Calculated properties

LiAgCrO4 [I-4], +3.6% uniaxial strain along [001], other dimensions held by GW (G0W0@HSE06) -> computed VBM–CBM gap 4.77 eV
In2Sn5 [R-3m, #166] by WC -> computed VBM–CBM gap 0.00 eV